crystal; system; method; remark; core-level O 1s binding energy (from the vacuum level of the adsorbate-free surface, calibrated to one measured line) [eV]; core-level O 1s binding-energy shift (relative to the substrate's own line) [eV]
hydroxylated (-111) surface of monoclinic HfO2 with 2.3 terminal and 2.3 bridging OH groups per nm²; "surface O atom (bonded to 3 Hf, and to Si of the adsorbate; 1.4 Å below the adsorbate-free surface's top heavy atom) beside the adsorbed product of the step O-SiH2(NEt2)* + H2O → O-SiH2(OH)* + HNEt2 (earlier: SiH2(NEt2)2 binds at O-H and loses NEt2 as HNEt2), coverage 0.76 per nm²"; PBEsol ΔSCF on r²SCAN+rVV10 geometries; "its lab check passed, but had no case like this; the product may have lower forms"; 535.81; 0.46